Ba2ZrTiO6 [P4/mmm], at 5 GPa by PBE => change in cell volume -3.002 %
Co5Ni2SiGe3 [P-6m2], at 9 GPa by PBEsol => change in cell volume -4.012 %
D022 NbAl3 [I4/mmm], at 6 GPa by PBE => change in cell volume -4.230 %
In3Al3N2As4 [P3m1], at 1 GPa by PBEsol => change in cell volume -1.277 %
Ni2PtCuAl2 [P-4m2], at 10 GPa by PBEsol => change in cell volume -6.276 %
InAl5N3As3 [P3m1], at 8 GPa by PBE+D3(BJ) => change in cell volume -9.023 %
Co2NiGe6 [P-3m1], at 3 GPa by LDA => change in cell volume -1.950 %
MgCuZn4O6 [P3m1], at 8 GPa by PBE => change in cell volume -5.424 %